We ran HISS on a V_O complex with 2 N replacing 2 neighboring O, near the a-HfO₂/a-In₂O₃ interface (at a depth of 5.4 Å in amorphous HfO₂ from interface 1) (remark: one site in one model; one charge is only metastable; a nearby site is lower; a lower state of another sort isn't counted; includes a wider rearrangement of the stack; the same calculation in HSE06 missed its lab check) and found that its (+3/+2) charge transition level above the a-In₂O₃ VBM is 3.16 eV, its (+2/+1) charge transition level above the a-In₂O₃ VBM is 4.80 eV and its (+2/0) charge transition level above the a-In₂O₃ VBM is 3.33 eV.